Computed values

When AuRu4Sc5 in P4/mmm, tetragonal is calculated with r2SCAN+SOC (remark: doubtful: it includes the strain energy of another functional's geometry), the E_f is -0.70 eV/atom.

When a Zn_Cu center (4-fold site) in Cu4O3 in I4_1/amd, tetragonal (1 in 16) is calculated with PBEsol (remark: doubtful: it relaxed to a cell whose proportions differ from the given one's by over 8%), the ΔE_sub is -1.23 eV.

We ran r2SCAN+rVV10 on a Cu_Ni center in hcp Ni in P6_3/mmc, hexagonal (1 in 36) and found that its density of states within about 0.4 eV of the Fermi energy is 1.402 states/eV per atom, its spin polarisation of the electronic states near the Fermi level is -78.14 %, its total magnetic moment per cell is 23.39 μB and its largest on-site spin moment is 0.728 μB.

We ran PET-OMAD-S (machine-learned potential) on a neutral Ba vacancy in BaCaZn2Sn2 in P-3m1 (24-atom cell, from the pure elements) and found that its formation energy is 2.84 eV.

When a (100) thin film of La2MgP2 (about 12 Å thick (on the ordered crystal's own axes), with Y for the outermost La) is calculated with PBEsol, the work function Φ is 2.96 eV.

When the (001) surface of HfCoSi in Pnma (14.0 Å film) is calculated with LDA, the density of states within about 0.2 eV of the Fermi energy is 0.839 states/eV per atom.

We ran PET-OMat-S (machine-learned potential) on Au5CuMg4 in P4/mmm, tetragonal and found that its E_f is -0.51 eV/atom.

When Hf3La2Y2 in Amm2, orthorhombic is calculated with r2SCAN, the mean bond length at the La site for 12-fold coordination is 3.536 Å.

We ran HSE06 on a (100) slab of AgGa2LaRh in P4/nmm, tetragonal (6.5 Å film) and found that its density of states within about 0.2 eV of the Fermi energy is 0.462 states/eV per atom.

When a neutral La-on-In antisite (12-fold site) in LaCoIn5 in P4/mmm (28-atom cell, from the pure elements) is calculated with AM05 (remark: doubtful: it includes the strain energy of another functional's geometry), the formation energy is 0.97 eV.

When an ultrathin sheet of Br2NbSe2 in C2/m, monoclinic (1 layer) is calculated with HISS+SOC, the E_vac − E_CBM is 3.73 eV.

We ran PBEsol on Ta5Cr in C2/m and found that its cell volume per atom is 16.6 Å³ per atom.

We ran LDA on a (110) slab of FeGeRuTi in F-43m, cubic (4.2 Å film) and found that its total magnetic moment per atom is 0.19 Bohr magnetons per atom.

We ran PBEsol on Pt4V in I4/m, tetragonal and found that its bulk modulus B is 282 GPa.

We ran HSE06 on As substituting for Se (site 2 of 3) in Sn3GeSe4 in Pmn21 (1 in 16) and found that its theoretical maximum gap around the Fermi energy is 0.423 eV and its theoretical E_LUMO − E_HOMO is 0.000 eV.

When a neutral Ba_i center in Ba2GaMg4Sn3 in P-4m2, tetragonal (30-atom cell, from the pure elements) is calculated with PBEsol (remark: doubtful: the cell's symmetry or starting geometry may have kept it from a lower structure), the formation energy is 1.59 eV.

When Co2Cu3Zr3 in P-62m, hexagonal is calculated with r2SCAN, the cell volume per atom is 15.6 Å³ per atom.

When a neutral Vac_Sb center in LaO6SbSr2 in P2_1/c, monoclinic (40-atom cell, from the pure elements) is calculated with SevenNet-0 (machine-learned potential), the formation energy is 12.60 eV.

When a (101) slab of AuRbS2 in P4/mbm, tetragonal (14.5 Å film) is calculated with HSE06, the E_vac − E_CBM is 2.90 eV.

We ran PET-MAD-S 1.6 (machine-learned potential) on a neutral Vac_Pt center (site 1 of 2) in HfPt4Se10 in P-3m1, trigonal (45-atom cell, from the pure elements) (remark: doubtful: it includes the strain energy of another functional's geometry) and found that its formation energy is 3.68 eV.

When a neutral S vacancy (site 4 of 6) in HfSn4S6Se4 in P3m1 (45-atom cell) is calculated with HSE06+D3(BJ), the theoretical maximum gap around the Fermi energy is 1.026 eV and the theoretical E_LUMO − E_HOMO is 1.026 eV.

We ran HSEsol on a (100) slab of IMgSbSe2 in C2/m, monoclinic (6.6 Å film) and found that its E_vac − E_CBM is 4.51 eV.

When a Cr_Al center in zincblende AlN (1 in 27) is calculated with r2SCAN, the unit-cell edge length a is 4.376 Å, the doped-site bond distance d_avg, averaged over the 4 nearest neighbours is 1.951 Å and the lattice volume change on a per-atom basis is 0.447 %.

We ran r2SCAN+SOC on an As_Se center (site 2 of 4) in Se4Ta2Te2W in P3m1, trigonal (1 in 16) (remark: doubtful: it includes the strain energy of another functional's geometry) and found that its ΔE_sub is 1.63 eV.

We ran PBEsol on an As_P center (site 3 of 3) in In7NP6 in Cm, monoclinic (1 in 12) and found that its ΔE_sub is 0.07 eV.

When a neutral Co vacancy (site 1 of 3) in La2Co3NiSi4 in P-4m2 (30-atom cell, from the pure elements) is calculated with r2SCAN+rVV10 (remark: doubtful: it includes the strain energy of another functional's geometry), the formation energy is 1.61 eV.

When a (11-20) slab of Al6CoCu2Rh in P3m1, trigonal (4.1 Å film) is calculated with PBEsol, the specific surface energy is 1.65 J m⁻².

We ran HSE06 on Au2BaMgZn2 in P-3m1, trigonal (remark: doubtful: it includes the strain energy of another functional's geometry) and found that its E_f is -0.51 eV/atom.

When a neutral Vac_Al center in Al2CaPtZn in I4mm, tetragonal (25-atom cell) is calculated with r2SCAN+D3(BJ)-ATM, the density of states within about 0.4 eV of the Fermi energy is 0.454 states/eV per atom.

When CLu2S3Sc2 in Cmmm, orthorhombic is calculated with PET-OMAD-S (machine-learned potential), the polycrystalline shear wave velocity is 3.122 km/s and the elastic-constant Debye temperature TD is 400.9 K.

We ran PBEsol on Ti substituting for Sc (site 1 of 2) in MgSc2SnN4 in Pmm2 (1 in 8) and found that its theoretical maximum gap around the Fermi energy is 0.709 eV and its theoretical E_LUMO − E_HOMO is 0.000 eV.

When AlO8ScTa2 in Cmmm, orthorhombic is calculated with r2SCAN (remark: doubtful), the effective mass of electrons is 1.09 m_0.